Computed values

| crystal | system | functional | remark | result |
|---|---|---|---|---|
| Si4O5N2 on Si(001) | Si atom (bonded to 1 H at 1.47 Å, 2 O at 1.64 to 1.68 Å and 1 N at 1.76 Å; bonded to the added H; 1.7 Å into the amorphous Si4O5N2 from the interface) at an O vacancy with added H (charge 0; spin moment 1 μB; 0.3 Å into the amorphous Si4O5N2 from the interface) in a stack | PBEsol ΔSCF on HSE06 geometries | atoms' shifts narrowly missed their lab check; one small model of the interface; the frozen core made Si's shifts 12% too large in test molecules | initial-state part of the defect-induced Si 2p BE shift (same atom, with vs. without the defect) -0.33 eV; final-state relaxation contribution to the Si 2p BE shift vs. the same atom with no defect -0.29 eV |
| SiO2/GaN system (polar GaN orientations) | Si atom (bonded to 4 O at 1.58 to 1.66 Å; 4.4 Å from the defect's centre; 2.4 Å into the amorphous SiO2 from the interface at the N face (000-1) of GaN) at interstitial H (charge -1; 4.0 Å into the amorphous SiO2 from the interface at the N face (000-1) of GaN) in a stack | PBEsol ΔSCF on HSE06 geometries | atoms' shifts narrowly missed their lab check; one small model of the interface; atoms move off their sites; the frozen core made Si's shifts 12% too large in test molecules; not converged with the cell's size | initial-state part of the defect-induced Si 2p BE shift (same atom, with vs. without the defect) -0.40 eV |
| SiO2 on Si0.5Ge0.5(001) strained to Si | Si atom (bonded to 1 H at 1.48 Å, 2 O at 1.64 to 1.65 Å and 1 Si at 2.31 Å; bonded to the added H; 0.2 Å into the Si0.5Ge0.5 from the interface) at interstitial H (charge 0; spin moment 1 μB; 0.6 Å into the amorphous SiO2 from the interface) in a stack | PBEsol ΔSCF on HSE06 geometries | atoms' shifts narrowly missed their lab check; one small model of the interface; the alloy is an ordered stand-in; includes a wider rearrangement of the stack; the frozen core made Si's shifts 12% too large in test molecules | ΔE_init(Si 2p) relative to the mean binding energy inside defect-free Si0.5Ge0.5 0.57 eV; Si 2p final-state shift vs. the average peak position in the interior of the pristine Si0.5Ge0.5 1.13 eV |